With r2SCAN, we obtain for Ca2AgAu3Al4 (P-4m2) a shortest Au–Al bond length of 2.51 Å, a shortest Ag–Al bond length of 2.59 Å and a shortest Ca–Au bond length of 3.31 Å.